We ran DFT-r2SCAN on Ba$_3$Au (Pnma) and found that its V$_{zz}$ at the Au nucleus is 20.1 ×10²¹ V/m², its η$_Q$(Au) is 0.20, its absolute value of eQV_zz/h at the gold nucleus is 265 MHz and its highest-frequency Au NQR line is 133 MHz.
We ran DFT-r2SCAN on Ca$_2$PtGe$_2$ (P4/mbm) and found that its V$_{zz}$ at the Pt nucleus is 13.0 ×10²¹ V/m² and its η$_Q$(Pt) is 0.00.
We ran DFT-r2SCAN on Ba$_2$SrAu$_2$ (P4/mbm) and found that its V$_{zz}$ at the Au nucleus is -2.26 ×10²¹ V/m², its η$_Q$(Au) is 0.88, its absolute value of eQV_zz/h at the gold nucleus is 29.9 MHz and its highest-frequency Au NQR line is 16.8 MHz.
We ran DFT-r2SCAN on TiPtAu (P4/nmm) and found that its V$_{zz}$ at the Pt nucleus is -17.2 ×10²¹ V/m² and its η$_Q$(Pt) is 0.00.
When PrIrIn5 (P4/mmm) is calculated with DFT-r2SCAN, the V$_{zz}$ at the Ir nucleus is 2.50 ×10²¹ V/m², the η$_Q$(Ir) is 0.00, the absolute value of eQV_zz/h at the iridium nucleus is 49.2 MHz and the highest-frequency Ir NQR line is 24.6 MHz.
When Eu$_3$IrO$_7$ (Cmcm) is calculated with DFT-r2SCAN, the V$_{zz}$ at the Ir nucleus is -19.7 ×10²¹ V/m², the η$_Q$(Ir) is 0.16, the absolute value of eQV_zz/h at the iridium nucleus is 389 MHz and the highest-frequency Ir NQR line is 195 MHz.
When Mg$_3$Ir$_2$Si$_3$ (Pnma) is calculated with DFT-r2SCAN, the V$_{zz}$ at the Ir nucleus is -16.2 ×10²¹ V/m², the η$_Q$(Ir) is 0.72, the absolute value of eQV_zz/h at the iridium nucleus is 319 MHz and the highest-frequency Ir NQR line is 173 MHz.
We ran DFT-r2SCAN on CaIrPdGe$_2$ (I$\bar{4}$m2) and found that its V$_{zz}$ at the Ir nucleus is -9.47 ×10²¹ V/m² and its η$_Q$(Ir) is 0.00.